Q: What does HSE06 give for substitutional Se on the Ga site (Se_Ga) (site 1 of 2) in hexagonal Ga2S3 (1 in 12)?
A: The calculated maximum bandgap in the neighbourhood of the Fermi energy is 1.379 eV, the calculated HOMO-LUMO energy gap ΔE_HL is 0.763 eV, the total spin magnetic moment of the cell is 1 Bohr magnetons and the largest on-site spin moment is 0.249 Bohr magnetons.
Experiment gives undoped Ga2S3 (Cc) a band gap of 3.4 eV.

Task: estimate the HSE06 result for a (100)-oriented surface of tetragonal InBi3Te4 [I4/mmm, tetragonal] (9.6 Å film).
Answer: calculated band gap E_g 0.00 eV

Q: What does r²SCAN give for substitutional S on the O site (S_O) in rhombohedral Ag3CuO2 [R-3m, rhombohedral] (1 in 8) (remark: doubtful: two programs disagree under PBEsol)?
A: The lattice parameter c is 7.226 Å.

Q: What does LDA give for a neutral Sn antisite on the In site (Sn_In) (site 1 of 4) in orthorhombic Au5Ag3In6Sn2 [Pmm2, orthorhombic] (32-atom cell, from the pure elements) (remark: doubtful: it includes the strain energy of another functional's geometry)?
A: The defect formation energy is -0.03 eV.

Task: estimate the r2SCAN+SOC result for substitutional Si on the Ge site (Si_Ge) (5-fold site) in tetragonal LaNiGe3 [I4mm, tetragonal] (1 in 15).
Answer: DOS within ~0.4 eV of E_F 0.251 states/eV per atom

Task: estimate the rev-vdW-DF2 result for the (100) surface of Al5P4Sb [I-4] (8.8 Å film) (remark: doubtful: it includes the strain energy of another functional's geometry).
Answer: E_surf 1.60 J/m2

Task: estimate the HSE12 result for a two-dimensional crystal of trigonal InGeTe3 [P-31m, trigonal] (1 layer).
Answer: calculated minimum direct band gap 1.882 eV

Q: What does r²SCAN give for orthorhombic MgAu6Zn5 [Immm, orthorhombic]?
A: The lattice parameter a is 4.455 Å, the cell parameter along the b axis is 6.481 Å, the lattice parameter c is 13.21 Å, the mass per unit volume is 13.35 g cm⁻³, the mean nearest-neighbour distance is 2.710 Å and the shortest nearest-neighbor distance is 2.700 Å.

Task: estimate the vdW-DF-cx result for monoclinic MnFeCo3PtNi2 [P2/m, monoclinic].
Answer: net magnetic moment μ 1.55 μB per atom

Task: estimate the PBEsol result for rhombohedral Sr5Ca3Ni2S12 [R32, rhombohedral].
Answer: calculated band gap E_g 0.28 eV

Task: estimate the mTASK result for a (010)-oriented surface of monoclinic MgSiPAs [Cc, monoclinic] (12.4 Å film).
Answer: calculated minimum direct band gap 1.765 eV

Task: estimate the rVV10 result for a two-dimensional crystal of monoclinic ordered SnS0.5Se1.5 [Cm, monoclinic] (1 layer) (remark: doubtful).
Answer: E_vac − E_VBM 6.14 eV